First-principles data

r2SCAN+rVV10 run on Rb₂SiAs₂ (No. 72), (130)-oriented surface, Rb termination above As and As finished: surface energy = 0.30 J/m²
r2SCAN run on PdGe2 (Fm-3m), (110) surface, ending in half a plane of PdGe2 over PdGe2 finished: surface energy = 0.75 J/m²
r2SCAN+U run on KNiPO₄·H₂O (No. 31), (110)-oriented surface, H termination above O and O finished: surface energy = 0.50 J/m²
r2SCAN run on Ti₃La₄O₁₂ (No. 148), (0001)-oriented surface, La termination above 3 O finished: surface energy = 0.92 J/m²
r2SCAN+rVV10 run on C₁₀H₁₂FeN₆O₂PdS₄ (No. 2), (011)-oriented surface, C termination above H finished: surface energy = 0.22 J/m²
r2SCAN run on Cd₂CaP₂ (No. 164), (0001)-oriented surface, Cd termination above P finished: surface energy = 0.53 J/m²
r2SCAN+rVV10 run on Bi₃SbTe₆ (No. 166), (0001)-oriented surface, 4 Te termination above Bi₃Sb finished: surface energy = 0.16 J/m²
r2SCAN run on GaBe₂CuS₄ (No. 121), (102)-oriented surface, 2 S termination above CuBe₂GaS₂ finished: surface energy = 0.62 J/m²